DFT results

| Compound | Functional | Valence band discontinuity ΔEv (positive if higher in Y0.5La0.5InO3) [eV] | Computed band gap Eg of Y0.5La0.5InO3 [eV] | Computed band gap Eg of LaScO₃ [eV] |
|---|---|---|---|---|
| Y₀.₅La₀.₅InO₃/LaScO₃ on Ba₀.₅Sr₀.₅Zr₀.₅Sn₀.₅O₃(001) | a dielectric-dependent hybrid + spin-orbit coupling | 0.0731 | 4.68 | 6.06 |